Task: estimate the PBEsol + transition-state theory with r2SCAN vibrations result for TaSi$_{2}$ (P6$_{2}$22) (Si-rich by 0.2 at.%) (remark: the same calculation in r2SCAN missed its lab check on diffusion in compounds; a lower path may exist).
Answer: E$_{a}$(Si, ∥ c, 300 °C) for net transport, non-tracer 3.68 eV, log10 of the mass-transport (non-tracer) diffusion coefficient of Si along the c axis in cm²/s at 100 °C -50.6, log10 of the mass-transport (non-tracer) diffusion coefficient of Si along the c axis in cm²/s at 300 °C -33.3 and log10 of the mass-transport (non-tracer) diffusion coefficient of Si along the c axis in cm²/s at 400 °C -28.4

Task: estimate the RPBE + transition-state theory with r2SCAN vibrations result for PdSi (Pnma) (at stoichiometry) (remark: the same calculation in r2SCAN missed its lab check on diffusion in compounds; a lower path may exist).
Answer: diffusion activation energy Q of Si along [100] for net transport, not tracer diffusion, at 300 °C 1.75 eV, log10 D_Si (cm²/s) at 100 °C, ∥ a, net transport, not tracer -25.2, log10 D_Si (cm²/s) at 300 °C, ∥ a, net transport, not tracer -16.9 and log10 D_Si (cm²/s) at 400 °C, ∥ a, net transport, not tracer -14.6

Q: What does RPBE + transition-state theory with r2SCAN vibrations give for Ta$_{2}$Si (I4/mcm) (Si-rich by 0.2 at.%) (remark: the same calculation in r2SCAN missed its lab check on diffusion in compounds; a lower path may exist)?
A: The E$_{a}$(Si, ∥ c, 300 °C) for net transport, non-tracer is 4.28 eV, the log10 of the mass-transport (non-tracer) diffusion coefficient of Si along the c axis in cm²/s at 100 °C is -60.3, the log10 of the mass-transport (non-tracer) diffusion coefficient of Si along the c axis in cm²/s at 300 °C is -40.2 and the log10 of the mass-transport (non-tracer) diffusion coefficient of Si along the c axis in cm²/s at 400 °C is -34.6.

Task: estimate the r2SCAN + transition-state theory with r2SCAN vibrations result for NiSi$_{2}$ (Fm$\bar{3}$m) (at stoichiometry) (remark: this method missed its lab check on diffusion in compounds; which defect holds an off-stoichiometry is unsure; leaves out a mechanism that could be faster).
Answer: Arrhenius activation energy of the Si net-transport diffusion coefficient (not the tracer one) at 300 °C 2.00 eV, log10 of the mass-transport (non-tracer) diffusion coefficient of Si in cm²/s at 100 °C -28.1, log10 of the mass-transport (non-tracer) diffusion coefficient of Si in cm²/s at 300 °C -18.7, log10 of the mass-transport (non-tracer) diffusion coefficient of Si in cm²/s at 400 °C -16.1, pre-exponential factor of the net-transport (not tracer) diffusion coefficient of Si 0.08 cm²/s and activation volume describing the pressure dependence of the net-transport, non-tracer diffusivity of Si 0.60 atomic volumes